We ran GFN1-xTB (tight binding) on Ga4P3Sb (P3m1) (remark: without LO-TO splitting) and found that its highest Γ-point phonon frequency is 341 cm^-1.